According to DFT-HSE06, the F_i–H_i complex in gallium nitride (GaN) (charge +1, spin 1/2, about C1 symmetry, nucleus: Ga with 4 N at 1.90 to 1.94 Å, 1.9 Å from the atom with the most spin) (remark: a lower, rearranged state exists; the isotropic part lacks core polarization) has an isotropic hyperfine parameter a(⁶⁹Ga) of -83.2 MHz and a ⁶⁹Ga anisotropic hyperfine parameter b (A∥ = a + 2b) of 3.43 MHz.